Within transition-state theory on rev-vdW-DF2//r²SCAN+rVV10, the reaction MoCl5 → MoCl4* + Cl* at a full inhibitor layer of acetylacetone (enol) (bound by Hacac + OH* → C5H7O2* + H2O; 3.3 per nm²) on amorphous HfO<sub>2</sub> surface bearing 6.7 OH groups per nm² (10 Pa gas pressure, 1.19 nm² cell) (remark: not checked against measurements; an electron may have moved between the precursor and the surface; from a constrained structure, not a true saddle; in the adsorbed product the ligand only bridges to the surface; one patch of a glass that a learned potential made; the adsorbed precursor is ionized, so this holds only at about one per cell; the product can fall back, so it assumes a further step that takes 1 s; the top may be a constrained point on the way into the layer; the top of the way in, as none of the reaction's own was located; with estimated vibrations) is found to have a log10 of the net rate per site in s⁻¹ at 250 °C, ignoring competing reactions of -21.4, a log10 of the net rate per site in s⁻¹ at 400 °C, ignoring competing reactions of -19.7 and a log10 of the net rate per site in s⁻¹ at 550 °C, ignoring competing reactions of -18.6.
The reaction MoO2Br* + H2 → MoHOBr(OH)* on amorphous Al<sub>2</sub>O<sub>3</sub> with 7.2 OH/nm², functionalized by O-H* + MoO<sub>2</sub>Br<sub>2</sub> → O-MoO<sub>2</sub>Br* + HBr (10 Pa gas pressure, 1.11 nm² cell) was studied in transition-state theory on rev-vdW-DF2//r²SCAN+rVV10 (remark: not checked against measurements; one patch of a glass that a learned potential made; the product can fall back, so it assumes a further step that takes 1 s; the slab has a lower form; with estimated vibrations), where its log10 of the net rate per site in s⁻¹ at 150 °C, ignoring competing reactions equals -17.7, its log10 of the net rate per site in s⁻¹ at 250 °C, ignoring competing reactions equals -16.4, its log10 of the net rate per site in s⁻¹ at 350 °C, ignoring competing reactions equals -15.6 and its log10 of the net rate per site in s⁻¹ at 450 °C, ignoring competing reactions equals -15.0.
The reaction C3H7O* + H2O → iPrOH + OH* at a full inhibitor layer of isopropanol (bound by iPrOH → C3H7O* + ½ H2; 3.8 per nm²) on bare Ru(0001) (1.57 nm² cell, gas at 10 Pa) was studied in transition-state theory on r²SCAN+rVV10 (remark: this method missed its lab check on layers' densities and losses; a lower path may exist; a structure isn't fully relaxed; includes a rearrangement of the surface; the loss may only thin the layer), where its log10 of the net rate per site in s⁻¹ at 150 °C, ignoring competing reactions equals -0.8, its log10 of the net rate per site in s⁻¹ at 250 °C, ignoring competing reactions equals 0.4, its log10 of the net rate per site in s⁻¹ at 350 °C, ignoring competing reactions equals 0.7 and its log10 of the net rate per site in s⁻¹ at 450 °C, ignoring competing reactions equals 0.8.
Within transition-state theory on r²SCAN+rVV10, the reaction Co(CO)3(NO) → Co(CO)3* + NO* at a full inhibitor layer of aniline (bound by aniline → C6H6N* + ½ H2; 5.4 per nm²), less one molecule per cell, on Cu(111) (clean surface) (10 Pa gas pressure, 1.48 nm² cell) (remark: not checked against measurements; from a constrained structure, not a true saddle; the product can fall back, so it assumes a further step that takes 1 s; the top may be a constrained point on the way into the layer; with estimated vibrations) is found to have a log10 of the net rate per site in s⁻¹ at 150 °C, ignoring competing reactions of -22.1, a log10 of the net rate per site in s⁻¹ at 250 °C, ignoring competing reactions of -20.4 and a log10 of the net rate per site in s⁻¹ at 350 °C, ignoring competing reactions of -19.2.